With rev-vdW-DF2, we obtain for an ordered monolayer of the carboxylic acid C5H10O2 (R-COOH → RCOO* + ½ H2, R = butyl) on pristine Cu(111) (5.21 × 10¹⁴ molecules/cm², 2 per cell) (remark: not checked against measurements) a ΔE_rxn per molecule (vs uncoated surface + gas, negative if favourable) of -0.85 eV, an areal reaction energy ΔE/A (uncoated surface and gas as reference, ΔE < 0 favorable) of -4.4 eV/nm² and a work function of the surface without the monolayer of 5.07 eV.